First-principles data

optB88-vdW predicts that Hf₂S₂TeSe (P3m1, no. 156) (remark: doubtful) has an average DOS within approximately ±0.4 eV of the Fermi level of 0.147 states/eV per atom.
r2SCAN gives MoReS₄ (C2/m, no. 12) an average DOS within approximately ±0.4 eV of the Fermi level of 0.394 states/eV per atom.
PBE predicts that Hf₄TaC₅ (I4/m, no. 87) has an average DOS within approximately ±0.4 eV of the Fermi level of 0.185 states/eV per atom.
LDA predicts that Cd substituting for Ga in GaBi (P4/nmm) (12.5% Cd) has an average DOS within approximately ±0.4 eV of the Fermi level of 0.407 states/eV per atom.
LDA predicts that a Ga dopant on a Si site in TaSiC₂ (P3m1, no. 156) (1-in-9 replacement) has an average DOS within approximately ±0.4 eV of the Fermi level of 0.407 states/eV per atom.
r2SCAN+rVV10 predicts that MoSTe (P3m1, no. 156) has an average DOS within approximately ±0.4 eV of the Fermi level of 0.090 states/eV per atom.
PBE gives As substituting for Si (site 3 of 4) in HfZrTi2Si4 (Pm) (25% As) an average DOS within approximately ±0.4 eV of the Fermi level of 0.475 states/eV per atom.
PBEsol predicts that CdCoSn₂O₆ (R3, no. 146) has an average DOS within approximately ±0.4 eV of the Fermi level of 0.274 states/eV per atom, a spin polarization near the Fermi level of -95.64 %, a highest spin moment of any atom of 2.538 μ_B and a ΔH_mix relative to CoSnO₃ (R3̄) and CdSnO₃ (R3̄) of 15.70 meV/atom.
WC predicts that Ni₆AlSi (P4/mmm, no. 123) (remark: doubtful) has an average DOS within approximately ±0.4 eV of the Fermi level of 0.735 states/eV per atom and a spin polarization near the Fermi level of -19.47 %.
r2SCAN predicts that Sn substituting for In (next to 4 Sb) in In2Ga4AsSb5 (Pm) (1 in 4) has an average DOS within approximately ±0.4 eV of the Fermi level of 0.128 states/eV per atom.
SCAN gives Ir substituting for Co in B2 CoAl (Pm-3m) (1 in 16) (remark: doubtful) an average DOS within approximately ±0.4 eV of the Fermi level of 0.355 states/eV per atom.
vdW-DF-cx predicts that a neutral Si-site vacancy in SiC (I4/mmm, no. 139) ((001)-oriented, in-plane biaxial strain of +2%, supercell size 32 atoms) has an average DOS within approximately ±0.4 eV of the Fermi level of 0.252 states/eV per atom.